Calculations on YAlSi (space group Cmcm) (r²SCAN geometry, a < c < b setting) with HSE06 + Boltzmann transport with a constant mean free path (remark: not checked against measurements) yield a transverse orbital magnetoresistance Δρ/ρ at Bλ = 100 T nm (averaged over three axes) of 1.2 %, a transverse orbital magnetoresistance Δρ/ρ at Bλ = 1000 T nm (averaged over three axes) of 38 %, a longitudinal orbital MR (three-axis average, field × mean free path = 100 T nm) of 0.44 % and a longitudinal orbital MR (three-axis average, field × mean free path = 1000 T nm) of 15 %.

With LAK on r2SCAN geometries, we obtain for an O atom (bonded to 2 In and 2 Ga at 1.88 to 2.44 Å) in amorphous In-Ga-Zn-O (In:Ga:Zn = 4:2:3) (undefected host, quenched structure no. 5) (remark: such values missed their lab check; a learned potential made the glass) a nuclear quadrupole coupling constant C_Q of ¹⁷O of 4.55 MHz.

With rev-vdW-DF2//r2SCAN+rVV10, we obtain for the reaction BH3(g) → BH2* + H* (dissociative adsorption; BH2 goes to the C atom and H to the Si atom) at an atom of a step's edge and a top atom bonded to it (bare Si and bare C) on 4H-SiC(000-1) with single-bilayer steps and hydrogen passivation everywhere but the reaction site (surface supercell of 2.62 nm²) (remark: r2SCAN+rVV10 missed its lab check on barriers) an activation barrier relative to the adsorbed state of 0.08 eV, a transition-state energy relative to the separated reactants of -1.98 eV and an E_a,rev of 1.25 eV.

Calculations on an In atom (bonded to 5 O; 2.85 Å from the defect) at interstitial H (charge -1; as a hydroxyl; nearest metals In at 2.5 Å, In at 2.8 Å, In at 2.8 Å, Ga at 2.8 Å and Zn at 2.9 Å) in amorphous In-Ga-Zn-O (In:Ga:Zn = 10:1:1) with DFT (r2SCAN) (remark: not checked against measurements; a learned potential made the glass; it may ionize in a larger cell; metals trap two of the electrons, and in HSE06 such forms are almost never as stable as charge +1; includes a lasting rearrangement of the glass; without the cell's charged background, about 0.2 eV higher per unit of positive charge; with the core hole its sign may differ) yield an In 1s binding energy shift in the initial-state approximation, relative to the In mean in the pristine film of 0.20 eV and an initial-state In 1s core-level shift (CLS) from the same atom's binding energy in the pristine structure of 0.10 eV.

With optB88-vdW//rev-vdW-DF2, we obtain for CH3NC(ads) → CH2NC(ads) + H(ads) on IrAl(110) with mixed Al/Ir termination (remark: not checked against measurements) a reaction energy with each species adsorbed separately of 0.37 eV.

Calculations on gaseous SeF4⁻ (doublet, anion of: selenium tetrafluoride) with ωB97X-D3(BJ) yield a net Hirshfeld charge on the Se atom of 0.35 e, a net charge on each F atom from Hirshfeld population analysis of -0.34 e, a Hirshfeld spin density on Se of 0.62 and a Hirshfeld spin population on each F atom of 0.10.

With DFT-PBEsol, we obtain for low-temperature covellite (CuS) (r²SCAN geometry, a < b < c setting) a Sharvin conductance per unit area through the (001) plane of 0.140 ×10¹⁵ S/m², a Sharvin conductance per unit area through the (100) plane of 0.427 ×10¹⁵ S/m², a Sharvin conductance per unit area through the (010) plane of 0.419 ×10¹⁵ S/m², a Sharvin conductance per unit area through the (110) plane of 0.420 ×10¹⁵ S/m², a Sharvin conductance per unit area through the (101) plane of 0.417 ×10¹⁵ S/m² and a Sharvin conductance per unit area through the (011) plane of 0.392 ×10¹⁵ S/m².

Calculations on an In atom (bonded to 4 O at 2.05 to 2.15 Å) in amorphous In-Ga-Zn-O (In:Ga:Zn = 2:1:1) (undefected host, quenched structure no. 5) with r2SCAN with semicore states (remark: such values missed their lab check, which had only other elements; a learned potential made the glass) yield a ¹¹⁵In quadrupolar coupling constant C_Q of 419 MHz.

Calculations on dissociative ionization of gaseous SiHI into SiI + H⁺ + 2 e⁻ by electron impact with ωB97M-V//ωB97X-D3(BJ) (remark: not checked against measurements) yield a thermochemical reaction threshold ΔE(0 K) of 16.54 eV.

Calculations on gaseous GeCl(OMe) (name: chloro(methoxo)germanium) with PBE0-D3(BJ)//ωB97X-D3(BJ) (remark: not checked against measurements) yield a vertical IE of 10.18 eV, an adiabatic IP of 9.54 eV, a vertical electron affinity EA_v of 0.49 eV, an adiabatic electron affinity E_ea of 0.85 eV and a VDE (anion) of 1.25 eV.

With r2SCAN ΔSCF on r2SCAN+rVV10 geometries, we obtain for an Ir atom (bonded to 6 C, and to 3 Ir of the surface) of intact adsorbed (1,3-cyclohexadiene)(methylcyclopentadienyl)iridium on pristine iridium (111) substrate (adsorbate coverage of 0.98 per nm²) (remark: not checked against measurements; partly dissociated, with a bond stretched by over 18%; less sure for a transition metal in a compound) a core-level Ir 4f7/2 binding-energy shift (relative to Ir bonded to 9 C in gaseous Ir(MeCp)(chd), after adding the adsorbate-free surface's work function) of 0.15 eV, an initial-state part of the Ir 4f7/2 shift (relative to Ir bonded to 9 C in gaseous Ir(MeCp)(chd), after adding the adsorbate-free surface's work function) of 2.80 eV and a final-state (screening) part of the Ir 4f7/2 shift (relative to Ir bonded to 9 C in gaseous Ir(MeCp)(chd), after adding the adsorbate-free surface's work function) of -2.65 eV.

Calculations on the reaction SiF4(g) → SiF3* + F* (dissociative adsorption; the two halves go to the two atoms of one dimer) at whichever two nearby dimer atoms give the lowest path (bare Si and bare Si) on adsorbate-free Si(001)-(2×1) (surface supercell of 2.36 nm²) with RPBE//r2SCAN+rVV10 (remark: not checked against measurements) yield an energy of adsorption before reaction, with negative values for bound states of 0.09 eV and a reaction energy relative to the separated reactants of -1.30 eV.

With hybrid DFT (HSE06), we obtain for tetragonal P42/nmc HfO2 with Sc and Nb substituting 12.5% and 12.5% of the cations, respectively (no applied stress, one SQS realization with cell contents Hf24Sc4Nb4O64) (remark: not checked against measurements; the tetragonal cell is distorted, and is tetragonal only on average) an ε_∞ (mean) of 4.53.

With LAK with a full core hole on r2SCAN geometries, we obtain for the mean spectrum of 8 random O atoms in amorphous In-Zn-O with In:Zn = 1:1 (melt-quench model no. 2, without defects, 1 eV smearing, energy calibration from the experimental ZnO peak position) (remark: not checked against measurements; a learned potential made the glass) an oxygen K-edge photoabsorption cross section at peak 1 of 2 of 0.85 Mb and an O K-edge XAS peak cross-section (peak 2 of 2) of 0.75 Mb.

With PBEsol on HSE06 geometries, we obtain for N incorporated on the O sublattice in wurtzite ZnO (space group P63mc) (charge +1, spin 1, about C1 symmetry, nucleus: O with 4 Zn at 1.95 to 1.99 Å, 3.17 Å from the atom with the most spin) (remark: this charge is never the stable one) a ¹⁷O isotropic hyperfine coupling constant of -1.43 MHz, an electron–nuclear dipolar coupling constant T for ¹⁷O (A∥ = A_iso + 2T) of -3.64 MHz, an e²qQ/h for ¹⁷O of -0.73 MHz and a spin density integrated over the atom's Voronoi cell of 0.043 electrons.

With PBE0-D3(BJ)//ωB97X-D3(BJ), we obtain for the gas-phase ion-pair formation e⁻ + AlCl(OEt) → Al(OEt)⁺ + Cl⁻ + e⁻ (remark: not checked against measurements) a thermochemical reaction threshold ΔE(0 K) of 8.12 eV.